Co2RuIr in I-4m2; r2SCAN + SOC; MCA constant -7.26 MJ/m³; magnetocrystalline anisotropy energy -1.1 meV per magnetic atom; spin magnetization μ₀M 0.95 T